polar o-ZrO2 with 3.12% of the cations replaced by Ca and 1.56% of the O sites left vacant as compensation, (111) film, -2% biaxial strain, Zr31CaO63 SQS cell, homogeneous polarization switching with polar and spacer layers interchanged by PBEsol (remark: the same calculation in r2SCAN+rVV10 missed its lab check; real films switch at far lower fields) => intrinsic coercive field from the maximum slope of the switching path, forward 7.9 MV/cm, intrinsic Ec from the steepest slope of the path (backward) 4.9 MV/cm
4H-SiC (P63mc) with N on 2.08% of the C sites (1.0×10²¹ cm⁻³), periodic array of neutral dopants, site beside 4 Si (quasi-cubic), at the undoped r2SCAN lattice, site symmetry 3m, no spin-orbit coupling by HSE06 on r²SCAN geometries (remark: this method missed its lab check; another form is close in energy, and other methods may prefer it) => computed band gap change of the undoped host at the same electron concentration in a jellium background -0.034 eV, m*e,opt of the undoped host at matched carrier density with jellium compensation 0.416 m_0, unscreened plasma energy ħω_p of the undoped host at the same electron density in jellium 1.83 eV